Calculated properties

When the reaction SiHCl3(g) + H* → SiHCl2* + HCl(g) (exchange with a surface group; the two bonds swap partners) at a surface Si atom on hydrogen-covered silicon (001) 2×1 surface (2.36 nm² simulation cell) is calculated with r2SCAN+rVV10, the interatomic distance of the newly created Si-Si bond in the reaction product is 2.33 Å.